| crystal | symmetry | system | theory | lowest optical phonon frequency at Γ (imaginary shown as negative) [cm-1] |
|---|---|---|---|---|
| ordered GaTe0.5Se0.5 | R3m | -3.6% biaxial strain parallel to (0001) | rev-vdW-DF2 | 50.15 |